Simulation summary

crystal; symmetry; system; theory; remark; thermopower at 900 K for a doping level of 1e+18 cm⁻³ [μV K⁻¹]; thermopower at 900 K for a doping level of 1e+19 cm⁻³ [μV K⁻¹]; thermopower at 900 K for a doping level of 1e+20 cm⁻³ [μV K⁻¹]; thermopower at 900 K for a doping level of 1e+21 cm⁻³ [μV K⁻¹]
HfNb(PO4)3; R3c, no. 161; positive charge carriers (holes); r2SCAN with spin–orbit coupling; The holes are so heavy that they may hop rather than move in bands, which the calculation assumes; 836; 637; 439; 240